Computed values

| Compound | Symmetry | System | Theory | Remark | Result |
|---|---|---|---|---|---|
| SiSn | Pmma | -0.75% biaxial strain in the (001) plane | GFN1-xTB (tight binding) | - | min. optical phonon freq. at Γ (imag. as negative) 13.64 cm⁻¹ |
| GaAlO3 | R3c | at 2.5 GPa | DFT-PBEsol | - | min. optical phonon freq. at Γ (imag. as negative) 192.6 cm⁻¹ |
| Sn₃TiS₄Se₄ | P3m1 | - | PBE+D3(BJ) | doubtful: differences from other cells or methods may come from unequal k-meshes, smearings or other settings | min. optical phonon freq. at Γ (imag. as negative) 18.58 cm⁻¹ |
| In4GaP3As2 | R3m | - | DFT-PBEsol | - | min. optical phonon freq. at Γ (imag. as negative) 32.78 cm⁻¹ |
| WMoS₂Se₂ | P-6m2 | -4.5% biaxial strain in the (0001) plane, other dimensions held | PBE+D3(BJ) | - | min. optical phonon freq. at Γ (imag. as negative) 36.92 cm⁻¹; one-third of the trace of the high-frequency dielectric tensor 13.95; directionally averaged long-wavelength refractive index 3.735 |
| ZrGeSi₂O₈ | P3m1 | - | MACE-MPA-0 (machine-learned potential) | - | min. optical phonon freq. at Γ (imag. as negative) -189.3 cm⁻¹ |
| InGaSe₂ | - | two-dimensional crystal, +0.75% biaxial strain in its plane | DFT-r2SCAN | - | min. optical phonon freq. at Γ (imag. as negative) 46.86 cm⁻¹ |
| AlOCl | Pmmn | -1% uniaxial strain along [100] | MACE-MPA-0+D3(BJ) (machine-learned potential) | - | min. optical phonon freq. at Γ (imag. as negative) 113.3 cm⁻¹ |